Computed values

A neutral vacancy on the O sublattice in O5Sc2Sr2 (Ima2, no. 46) (under oxygen-rich conditions) was studied in DFT (r2SCAN), where its E_f equals 6.5 eV.

A neutral vacancy on the O sublattice in Al6O16Sr4W (I-43m, no. 217) (under oxygen-rich conditions) was studied in DFT (r2SCAN), where its E_f equals 4.7 eV.

Within DFT (r2SCAN), a neutral vacancy on the Te sublattice in Cr2O11Te4 (P2_1/c, no. 14) (under tellurium-rich conditions) is found to have an E_f of 4.3 eV.

A neutral Cu vacancy in KCu7S4 (P1) (Cu-rich) was studied in DFT (r2SCAN), where its E_f equals -0.5 eV.

Within DFT (r2SCAN), a neutral vacancy on the Fe sublattice in AlFeMnW (F-43m, no. 216) (under iron-rich conditions) is found to have an E_f of 2.2 eV.

Within DFT (r2SCAN), a neutral vacancy on the Si sublattice in BeCsH5Si (C2/m, no. 12) (under silicon-rich conditions) is found to have an E_f of 0.1 eV.

A neutral vacancy on the O sublattice in Al2Ca3Ge3O12 garnet (under oxygen-rich conditions) was studied in DFT (r2SCAN), where its E_f equals 4.5 eV.

A neutral As vacancy in RhAsSe (R3) (As-rich) was studied in r2SCAN+rVV10, where its E_f equals 2.4 eV.

A neutral vacancy on the Ag sublattice in Ag5BiCs12CuSe4Te20V5 (F222, no. 22) (under silver-rich conditions) was studied in r2SCAN+rVV10, where its E_f equals 1.1 eV.

Within r2SCAN+rVV10, a neutral vacancy on the Se sublattice in ordered CaTe0.2Se0.8 (R-3m, no. 166) (under selenium-rich conditions) is found to have an E_f of 5.2 eV.

A neutral vacancy on the O sublattice in cubic double perovskite strontium aluminum niobate (under oxygen-rich conditions) was studied in hybrid DFT (HSE06), where its E_f equals 6.6 eV.

Within r2SCAN+rVV10, a neutral vacancy on the Cd sublattice in Cd5Mg19Te23 (Amm2, no. 38) (under cadmium-rich conditions) is found to have an E_f of 0.9 eV.

Within DFT (r2SCAN), a neutral vacancy on the O sublattice in InNa3O8V2 (Pnnm, no. 58) (under oxygen-rich conditions) is found to have an E_f of 5.0 eV.

A neutral vacancy on the Fe sublattice in FeLiPt2 (P4/mmm, no. 123) (under iron-rich conditions) was studied in DFT (r2SCAN), where its E_f equals 1.4 eV.

Within DFT (r2SCAN), a neutral vacancy on the N sublattice in Hf2LaN4 (Pnma, no. 62) (under nitrogen-rich conditions) is found to have an E_f of -2.7 eV.

A neutral vacancy on the Ga sublattice in AlFeGaSe4 (P3m1, no. 156) (under gallium-rich conditions) was studied in DFT (r2SCAN), where its E_f equals 0.8 eV.

Within DFT (r2SCAN), a neutral vacancy on the N sublattice in In18N19Zr36 (P3m1, no. 156) (under nitrogen-rich conditions) is found to have an E_f of -0.1 eV.

A neutral Fe vacancy in Y2Fe3Si6 (P-3m1) (Fe-rich) was studied in DFT (r2SCAN), where its E_f equals 1.1 eV.

A neutral vacancy on the Mg sublattice in AlB2Ir5Mg2 (P4/mbm, no. 127) (under magnesium-rich conditions) was studied in DFT (r2SCAN), where its E_f equals 3.3 eV.

A neutral Ag vacancy in AgPt2Se3 (P-3m1) (Ag-rich) was studied in r2SCAN+rVV10, where its E_f equals 0.9 eV.

Within r2SCAN+rVV10, a neutral vacancy on the Se sublattice in As2CdMgSe2Sr3 (P2/m, no. 10) (under selenium-rich conditions) is found to have an E_f of 5.2 eV.

Within r2SCAN+rVV10, a neutral vacancy on the O sublattice in BaKO6PdTa (P6_3mc, no. 186) (under oxygen-rich conditions) is found to have an E_f of 2.2 eV.

A neutral vacancy on the N sublattice in MgN2Zr (I4_1/amd, no. 141) (under nitrogen-rich conditions) was studied in DFT (PBEsol), where its E_f equals 2.3 eV.

A neutral vacancy on the O sublattice in lanthanum(III) molybdate (C2/c, no. 15) (under oxygen-rich conditions) was studied in DFT (r2SCAN), where its E_f equals 4.3 eV.